DFT results

According to r2SCAN+rVV10, As3Sb4 [R-3m, #166] has a number of 4p electrons per arsenic atom in filled states of 3.4 and an occupied As 4p band centre relative to E_F of -3.72 eV.
According to r2SCAN meta-GGA, Rh3Y5 [P-1, #2] has a d_NN(Y–Rh) of 2.71 Å.
At the r2SCAN+U level, Fe7MnO32P8 [Pm, #6] shows a ΔH_f of -2.2 eV atom⁻¹.
According to r2SCAN shifted to the HSE06 gap+SOC, Br6Na2RbSb [R3, #146] has a direct optical absorption onset E_onset at 1 μm⁻¹ of 3.66 eV, a calculated absorption onset relative to the band gap of 0.02 eV, a direct optical absorption onset E_onset at 10 μm⁻¹ of 3.66 eV, a direct optical absorption coefficient α at λ = 589 nm of 0.00 per μm and an ideal solar cell efficiency for a 0.5 μm thick absorber with direct absorption only of 0.7 %.
According to r2SCAN+U shifted to the HSE06 gap, Ruddlesden–Popper Fe2La2O7Sr [I4/mmm, #139] has a direct optical absorption onset E_onset at 1 μm⁻¹ of 3.95 eV, a calculated absorption onset relative to the band gap of 0.22 eV, a direct optical absorption onset E_onset at 10 μm⁻¹ of 4.13 eV, a direct optical absorption coefficient α at λ = 589 nm of 0.00 per μm and an ideal solar cell efficiency for a 0.5 μm thick absorber with direct absorption only of 0.1 %.
According to r2SCAN meta-GGA, Ca2Pt3Sn5 [Cmc21] has a Bader volume averaged over Ca sites of 13.6 Å^3, a Bader volume averaged over Pt sites of 26.6 Å^3 and a Bader volume averaged over Sn sites of 22.6 Å^3.
At the HSE06 hybrid DFT level, Ca2GeTe3 [Immm, #71] shows a calculated minimum direct band gap of 1.59 eV, a calculated band-gap energy (incl. SOC) of 1.55 eV and a calculated spin-orbit-corrected direct band-gap energy of 1.55 eV.
According to r2SCAN meta-GGA, Ac2K3O6Pu [C2/m, #12] has an n-type DOS effective mass of 0.80 mₑ, an effective density of states in the conduction band at 300 K of 1.8e+19 cm^-3, a ΔE to next CB (same spin) of 0.06 eV, an effective hole mass for density of states calculations of 23 mₑ, an effective density of states for holes at T = 300 K of 2.8e+21 cm^-3 and an energy separation to the next valence band of the same spin of 0.10 eV.
According to r2SCAN meta-GGA, As2Hf [Pnma, #62] has a Re(ε) at 633 nm of 14 and an imaginary part of the relative permittivity at 633 nm of 19.
According to r2SCAN meta-GGA, Pt3Sc2Si5 [Cmc2_1, #36] has a maximum ρλ over the transport axes of 124 ×10⁻¹⁶ Ω m².
At the r2SCAN meta-GGA level, Hf2NiV3 [R-3m, #166] shows a first-neighbor distance r(V–V) of 2.51 Å, a d_NN(V–Ni) of 2.58 Å and a d_NN(Hf–Ni) of 2.94 Å.
At the r2SCAN meta-GGA level, AsBaF7 [P-1, #2] shows a stiffness coefficient c45 of 1.2 GPa, a stiffness coefficient c46 of 1.2 GPa and a stiffness coefficient c56 of 2.2 GPa.